Calculated properties

Q: What does hybrid DFT (HSE06) give for the Hf_Si substitutional defect near the interface of Hf0.5Zr0.5O2(100) in its orthorhombic phase on amorphous SiO2 (1.2 Å into the amorphous SiO2 from interface 2, at a site bonded to 4 O, Fermi level at the VBM of orthorhombic Hf0.5Zr0.5O2, against hcp Hf and Si) (remark: one site in one model; a hybrid's energy for a metal is a doubtful reference; not checked against measurements)?
A: The E_f (q = 0) is -1.73 eV.

Q: What does r²SCAN+rVV10 give for O2 on the fully Ge–Cl terminated Ge(111) surface (associative (non-dissociative) adsorption at 0.80 nm⁻²) (remark: not checked against measurements)?
A: The E_ads (negative for stable adsorption) is -0.09 eV.

Task: estimate the DFT-PBEsol result for NNb (space group Fm-3m) (sheared along [001] on (110), cell otherwise free to relax) (remark: the same calculation in r2SCAN missed its lab check; in r2SCAN the structure is unstable, or nearly so, even before it's strained; another distortion may set in much earlier; the structure may change to another form before the highest stress; earlier instabilities weren't tested).
Answer: theoretical shear strength at the first true-stress peak 61.5 GPa

Q: What does RPBE on r²SCAN geometries give for the recoil ejection of GaCl from the surface of clean GaAs(110) surface after addition of 5.9 Cl/nm² (outward-normal kick to the whole GaCl group, 2 Ga-As and 1 Ga-Cl bonds to the surface, Ga 1.95 Å below the highest atom, 1.35 nm² cell, 0 K) (remark: not checked against measurements)?
A: The energy cost of removing a neutral GaCl group with both fragment and surface held rigid is 2.34 eV.

Q: What does HSE06 ΔSCF on r²SCAN+rVV10 geometries give for an N atom (bonded to 2 H and C, and to Zr of the surface; donating an H bond to O) of intact adsorbed BuNH2 on hydroxylated monoclinic ZrO2(-111), with 4.5 bridging OH per nm² (coverage 0.75 per nm²) (remark: not checked against measurements; a bond of the surface opens)?
A: The core-level N 1s binding-energy shift (relative to N bonded to 2 H and C in gaseous BuNH2) is -0.62 eV.

Q: What does r²SCAN on r²SCAN+rVV10 geometries give for a vacuum-separated HfO2 (001) slab containing 6 cation planes and constructed from the antipolar orthorhombic structure (space group Pbca) (indexed on a 10.0 × 5.2 × 5.0 Å cell, clean surfaces, 1 Si substituting for Hf per 52 Å² cell, dopants in the central layers) (remark: not checked against measurements)?
A: The Si incorporation energy with uptake of α-cristobalite SiO2 and release of monoclinic HfO2 is 2.220 eV per Si and the vacuum-level step change abs(ΔE_vac(doped) − ΔE_vac(undoped)) is 0.08 eV.

Q: What does optB88-vdW//rev-vdW-DF2 give for SiH3N(CH3)2 adsorbed on Si-terminated CoSi2(111) precovered with 3.4 (EtCp) per nm² (1.49 nm² cell) (remark: the same calculation in rev-vdW-DF2 missed its lab check on clean surfaces; the layer has a lower arrangement that the search missed; the clean surface's cell may differ in width; it binds differently on the clean surface)?
A: The change in adsorption energy relative to the clean surface (positive = weaker binding) is 0.47 eV.

Task: estimate the HSE06-D3//r²SCAN+rVV10 result for WCl5 on unpassivated In0.5Ga0.5As(110) (associative (non-dissociative) adsorption at 0.69 nm⁻²) (remark: the same calculation in r2SCAN+rVV10 missed its lab check; the gap nearly closes, so it's sensitive to the cell and method; the alloy is an ordered stand-in).
Answer: E_ads (negative for stable adsorption) -2.20 eV

Q: What does B3LYP-D4/C-PCM give for the fourth transition state in the aqueous cleavage of the Zr-O bond of Zr(OH)2F-OZr(OH)3 (a cluster model of ZrO2) by H2O2 (keeping its O-O bond) (3 further explicit waters, etchant at 1 mol/L, a path on which the metal first binds the new group; at this point: 2 H transfers)?
A: The zirconium–oxygen separation along the bond to the leaving group is 2.058 Å and the magnitude of the imaginary vibrational frequency is 356 cm^-1.

Q: What does CCSD(T)//ωB97X-D3(BJ) give for the gas-phase dissociative ionization e⁻ + Se(NH2)(NEt2) → Se(NEt2)⁺ + NH2 + 2 e⁻ (remark: not checked against measurements)?
A: The 0 K thermochemical threshold energy is 9.59 eV.

Task: estimate the r²SCAN molecular dynamics result for one impact of a neutral 15 eV Ar atom on bare TiN(100) (incident along the normal, on a line that passes 1.08 Å from N at the top and 1.12 Å from Ti 0.2 Å below the top, slab at 0 K, depths below the host's highest atom, negative above it) (remark: one trajectory, not a mean).
Answer: PE gain (t = 182.2 fs) 4.66 eV

Q: What does HISS give for a Si dangling bond (backed by three N) with added CH3 near the interface of Si3N4 on the polar faces of GaN (1.0 Å into the amorphous Si3N4 from interface 2, the N face, (000-1), of GaN against Si3N4) (remark: one site in one model; the site was built around H, so may be tight; a lower structure may be missing; not checked against measurements)?
A: The passivation reaction energy (negative if exothermic) exchanging atoms with graphite and H2 molecules (Fermi level at mid-gap of GaN) is -0.44 eV and the defect passivation reaction energy from CH4 evolving 1/2 H2, exothermic negative, E_F at midgap of GaN is 1.01 eV.

Task: estimate the r²SCAN on HSE06 geometries result for the complex formed by Ga incorporated on the Al sublattice and Mg incorporated on the Al sublattice in alpha-Al2O3 (space group R-3c) (charge 0, spin 1/2, about C1 symmetry, nucleus: Al with 6 O at 1.83 to 2.01 Å, 1.84 Å from the atom with the most spin).
Answer: ²⁷Al C_Q 3.10 MHz and net unpaired spin inside the atomic Voronoi polyhedron -0.007 electrons

Q: What does RPBE//rev-vdW-DF2 give for the CuAl2(001) surface reaction AlH(CH3)2* → Al(CH3)2* + H* (θ phase, Al-terminated slab, 6.8 at./nm² of preadsorbed I) (A = 1.46 nm²) (remark: this method puts whole depositions too far uphill; the surface itself rearranges; an adsorbed state may be short-lived)?
A: The reaction energy relative to isolated adsorbed species, without coadsorbate interactions is -0.70 eV.

Task: estimate the r²SCAN+rVV10 result for the reaction O-InMe2* + OH → O-InMe(OH)* + Me (ligand's substitution by a radical; following O-H* + InMe3 → O-InMe2* + CH4; the grafted In is bonded to one O and one OH of the surface) on hydroxylated bixbyite In2O3(111), with 3.4 bridging OH per nm² (1.78 nm² cell).
Answer: zero-point energy correction to the transition-state energy relative to the separated reactants 0.05 eV

Task: estimate the rev-vdW-DF2 result for CH3* on Al-terminated Al3Ti(110) precovered by Al(CH3)* at 5.7 nm⁻² (A = 1.4 nm²) (remark: the layer rearranges into a lower form than its reference; the search may have missed a lower arrangement of the layer).
Answer: Bader net charge Q_ads -0.74 e, ΔΦ (after minus before adsorption) 0.04 eV and highest harmonic vibrational frequency of the adsorbate 3000 cm^-1

Task: estimate the DFT (r2SCAN) result for Mg on Si's site next to P on Si's site in 4H-SiC (space group P63mc) (4H polytype, charge -1, C1 symmetry, local vibrational mode: the highest of 2, mostly of atoms other than the defect's P) (remark: may lie within the host's longitudinal optical band).
Answer: mode frequency (harmonic) 971 cm^-1

Task: estimate the DFT (r2SCAN) result for the complex formed by Ga incorporated on the Sn sublattice and N incorporated on the O sublattice in rutile O2Sn (space group P4_2/mnm) (charge +4, C1 symmetry, local vibrational mode: the highest of 4 found about its light atoms) (remark: its lab check passed, but had no case like this).
Answer: isotopic shift in harmonic frequency on replacing the defect's ¹⁴N with ¹⁵N -21.6 cm^-1 and harmonic wavenumber shift Δν for ¹⁸O-for-¹⁶O substitution at one oxygen atom 1.26 Å from the defect's nitrogen -21.8 cm^-1

Task: estimate the DFT (r2SCAN) result for interstitial H near the interface of HfSiO4 on Si(001) (0.2 Å into the amorphous HfSiO4 from interface 2, the lower (001) face of Si against HfSiO4, bonded to 2 Si at charge +1, bonded to 1 Si at charge -1) (remark: one site in one model; shallow levels aren't counted).
Answer: stable charge state at the Si VBM 1 e and stable charge state at the Si CBM -1 e

Q: What does DD-RSH-CAM give for the Au interstitial in ordered GeSe0.75S0.25 (space group P-1) (alloy with ordered site occupancies) (remark: a lower state may be missing; a further charge may be stable; this method missed its lab check)?
A: The maximum stable charge state, q_max is 1 e and the lowest thermodynamically stable charge state is 0.00 e.

Q: What does hybrid DFT (HSE06) give for N on O's site near the interface of amorphous Al2O3 on amorphous InGaZn4O7 (2.2 Å into the amorphous InGaZn4O7 from interface 1, at a site bonded to 4 Zn) (remark: one site in one model; the glass itself may hold the carrier; this method missed its lab check)?
A: The vertical charge transition level above the VBM of amorphous InGaZn4O7 (charge 0 → -1) is 2.86 eV, the relaxation energy after the vertical transition from charge 0 to -1 is 1.10 eV, the vertical charge transition level above the VBM of amorphous InGaZn4O7 (charge -1 → 0) is 0.77 eV, the relaxation energy after the vertical transition from charge -1 to 0 is 0.99 eV and the configuration coordinate displacement ΔQ for the 0/-1 transition is 4.1 amu^½ Å.

Q: What does DFT (r2SCAN) give for ferroelectric Pca21-phase HfO2 with uncompensated V_O (3.12% of O sites) ((111) film at +2% biaxial strain (Hf32O62 cell), homogeneous reversal with exchange of polar and spacer layer roles) (remark: the same calculation in r2SCAN+rVV10 missed its lab check; another path to the same state is lower; real films switch at far lower fields)?
A: The intrinsic coercive field from the maximum slope of the switching path, forward is 12.8 MV/cm and the intrinsic E_c from the steepest slope of the path (backward) is 10.2 MV/cm.

Q: What does ωB97M-V/SMD//B3LYP-D4 give for the first transition state in the aqueous cleavage of the Si-C bond of SiF3-CH2OH (a cluster model of a low-k film, as made or after a plasma) by OH⁻ (3 further explicit waters, etchant at 1 mol/L, associative path; at this point: Si-O forms and H transfer)?
A: The Si–C(leaving group) Wiberg bond index is 0.83, the q_IAO(central Si) is 1.94 e, the IAO atomic charge on the departing C atom is -0.47 e and the Wiberg bond index of the forming Si–O bond is 0.10.

Q: What does HSE06 on r²SCAN geometries give for an O atom (bonded to 1 In and 2 Ga; 2.78 Å from the defect) at an O vacancy (charge 0; the missing O was bonded to 3 Ga; nearest metals Ga at 1.9 Å, Ga at 2.2 Å, Ga at 2.4 Å, Ga at 2.6 Å and Ga at 3.9 Å) in amorphous In-Ga mixed oxide with a molar In-to-Ga ratio of 1:5 (remark: such values missed their lab check; a learned potential made the glass)?
A: The C_Q (e²qQ/h) of ¹⁷O is 4.90 MHz.

Task: estimate the HSE06 ΔSCF on r²SCAN geometries result for an O atom (neighbours In at 2.06 Å (which has 5 O), In at 2.09 Å (6 O), In at 2.15 Å (6 O)) in amorphous In-Zn mixed oxide with a molar In-to-Zn ratio of 2:1 (pristine structure from quench run 7) (remark: not checked against measurements; a learned potential made the glass).
Answer: XPS chemical shift ΔE_b of the O 1s level relative to its mean in the defect-free film -0.14 eV

Q: What does harmonic transition-state theory on r²SCAN+rVV10//rev-vdW-DF2 give for the surface reaction Co(CH2CHCH2)(CO)3(ads) + O(ads) → Co(CH2CHCH2)(CO)2(ads) + CO2(ads) on Co(0001) (remark: the same calculation in rev-vdW-DF2 missed its lab check on barriers; its magnetic state may differ from rev-vdW-DF2's; the saddle is only one stage's, and another may be higher; DFT didn't follow the whole path)?
A: The log10(k_rev/s⁻¹) at 300 °C, per site at unit coverages is 6.5.

Q: What does HISS give for an N dangling bond + F, backed by two Si, near the interface of Si3N4 on polar Al0.25Ga0.75N faces (1.8 Å deep in a-Si3N4 on N-face Al0.25Ga0.75N (000-1), interface 2) (remark: one site in one model; a metastable level in HSE06; a lower structure may be missing; a nearby site is lower; a lower state of another sort isn't counted; the same calculation in HSE06 missed its lab check)?
A: The ε(0/-1) − E_VBM, Al0.25Ga0.75N is 4.43 eV.

Q: What does PBEsol on HSE06 geometries give for the complex formed by Ga incorporated on the Ti sublattice and a vacancy on the O sublattice in rutile O2Ti (+2 charge state, S = 1/2, symmetry close to C1)?
A: The net spin magnetization summed over all Ga sites is -0.01 electrons, the net spin magnetization summed over all O sites is 1.09 electrons and the net spin magnetization summed over all Ti sites is -0.08 electrons.

Q: What does harmonic transition-state theory on rev-vdW-DF2 give for the reaction Al(N(CH3)2)(MeCp)* → Al(MeCp)* + N(CH3)2* on Al-terminated D023-ZrAl3(110) (remark: this method missed its lab check on barriers)?
A: The log10 of the rate constant of the forward reaction in s⁻¹ at 200 °C is 4.9, the log10 of the rate constant of the forward reaction in s⁻¹ at 300 °C is 6.4, the log10 of the rate constant of the forward reaction in s⁻¹ at 400 °C is 7.4 and the log10(k_rev/s⁻¹) at 300 °C, per site at unit coverages is 5.1.

Task: estimate the transition-state theory on r²SCAN+rVV10 result for a single iron adatom on a bare NiAl(110) surface (remark: this method missed its lab check on barriers).
Answer: per-path rate constant for hopping in the direction with the second-lowest barrier at 25 °C 280 s⁻¹, per-path rate constant for hopping in the direction with the second-lowest barrier at 100 °C 29000 s⁻¹, per-path rate constant for hopping in the direction with the second-lowest barrier at 250 °C 5.8e+06 s⁻¹ and per-path rate constant for hopping in the direction with the second-lowest barrier at 400 °C 1.1e+08 s⁻¹

Task: estimate the HSE06 (relaxed in HSE06) + transition-state theory with r²SCAN prefactors result for interstitial H in amorphous Sn-Zn oxide (Sn:Zn = 1:1) (155-atom sample no. 2) (remark: a learned potential made the glass; the activation energy is too high, to judge by measurements on In-Ga-Zn oxides).
Answer: log10 diffusion coefficient (cm²/s) of the defect with charge +1 at T = 100 °C -17.2, log10 diffusion coefficient (cm²/s) of the defect with charge +1 at T = 200 °C -14.0, log10 diffusion coefficient (cm²/s) of the defect with charge +1 at T = 300 °C -11.9 and log10 diffusion coefficient (cm²/s) of the defect with charge +1 at T = 400 °C -10.5

Q: What does r²SCAN ΔSCF on r²SCAN+rVV10 geometries give for an Al atom (bonded to 2 C and Cl, and to O of the surface) of intact adsorbed AlMe2Cl on amorphous Si2N2O with 1.7 NH2, 3.4 OH and 3.4 NH per nm² (coverage 0.85 per nm²) (remark: not checked against measurements; one small patch, and a learned potential made the glass; the surface is metastable, as it has a lower form)?
A: The Al 2p3/2 BE shift from the vapor-phase Me2AlCl value for Al with bonds to 2 C and Cl is -2.01 eV, the initial-state part of the Al 2p3/2 binding-energy shift relative to Al bonded to 2 C and Cl in gas-phase AlMe2Cl is -0.95 eV and the ΔE_FS(Al 2p3/2) vs. Al(2 C, Cl) in AlMe2Cl(g) is -1.06 eV.